Calculated properties

Q: What does PBEsol give for orthorhombic platinum silicide (space group Pnma)?
A: The B0 is 196 GPa.

Q: What does PBEsol give for InPt₄ (space group I4/m)?
A: The density of states within about 0.2 eV of the Fermi energy is 1.034 states/eV per atom, the Voigt–Reuss–Hill shear modulus is 53.17 GPa, the modulus of elasticity (Hill average) is 148.2 GPa, the C11 is 303.2 GPa, the C12 is 198.9 GPa and the C13 is 201.8 GPa.

Task: estimate the PBEsol result for NaKH₂ (space group P4/mmm).
Answer: computed VBM–CBM gap 2.32 eV

Task: estimate the HSE03 result for the (100) face of Cu₂GdGe₂ (space group I4/mmm) (6.0 Å thick).
Answer: total magnetic moment per atom 1.52 μB/atom

Q: What does MS-PBEl give for an Y_{Ca} center in CaRuO₃ (calcium ruthenium trioxide) (space group P6₃22) (sublattice concentration 1/6) (remark: doubtful: it includes the strain energy of another functional's geometry)?
A: The ΔE_sub is -1.97 eV.

Q: What does PBEsol give for the (010) face of Mo₃TaTi (space group Fmm2) (6.8 Å thick)?
A: The electron work function is 4.81 eV.

Q: What does HSE06 give for a P_{Te} center (site 3 of 3) in a sheet of ScSb₅Se₆Te₃ (sublattice concentration 1/9) (remark: doubtful: the k-mesh, or the interpolation on it, may be too coarse)?
A: The electron work function is 5.21 eV.

Q: What does PBEsol give for Al₄In₂CdLa (space group P4/mmm)?
A: The volume per atom is 22.7 Å^3/atom.

Task: estimate the PBEsol result for the (110) face of Co₂ZrHf₃ (space group Pmc2₁) (11.4 Å thick).
Answer: computed VBM–CBM gap 0.00 eV

Q: What does rVV10 give for MnTiS₄ (space group C2/m)?
A: The total magnetic moment per atom is 0.49 μB/atom.

Task: estimate the r2SCAN result for a neutral Sn-on-Ge antisite (site 1 of 5) in SnGe11 (space group P31m) (36-atom cell).
Answer: mean radial displacement of the defect's first coordination shell (positive outward) 0.129 angstrom and maximum displacement of a host atom from its unrelaxed position 0.135 angstrom

Q: What does TM give for the (101) face of PdYAs₂ (space group P4/nmm) (11.1 Å thick) (remark: doubtful: it includes the strain energy of another functional's geometry)?
A: The specific surface energy is 1.12 J m-2.

Q: What does r2SCAN give for a Te_{Cl} center in ReTl₂Cl₆ (space group Fm3̄m) (sublattice concentration 1/24) (remark: not the ground state)?
A: The a is 9.944 angstrom, the average distance from the dopant atom to the nearest neighboring atom is 2.544 angstrom and the atomic volume change ΔΩ/Ω0 is 1.395 %.

Q: What does SCAN+rVV10 give for a thin (112̄0)-oriented layer of AlCu₂Ca (thickness t ≈ 10 Å)?
A: The density of states within about 0.2 eV of the Fermi energy is 0.519 states/eV per atom.

Task: estimate the PET-MAD-S 1.6 (machine-learned potential) result for Ti8MoWRh6 (space group I4/mmm).
Answer: polycrystalline transverse sound velocity 2.354 km/s and θD^el 319.5 K

Task: estimate the PBEsol result for the (100) face of HfCa₂O₄ (space group Pbam) (14.2 Å thick).
Answer: specific surface energy 1.47 J m-2